DFT results

| Formula | Symmetry | System | Functional | Remark | Quadrupolar coupling constant χ of oxygen-17 [MHz] | N↑ − N↓ in the atom's Voronoi cell [electrons] |
|---|---|---|---|---|---|---|
| HfO2 | Pca2_1, No. 29 | Zr_Hf-O_i complex, charge +1, spin 1/2, about C1 symmetry, nucleus: O with 3 Hf at 2.12 to 2.21 Å and 1 Zr at 2.30 Å, 2.55 Å from the atom with the most spin | r2SCAN on HSE06 geometries | this charge is never the stable one; the electron may be partly the host's own | -1.19 | 0.018 |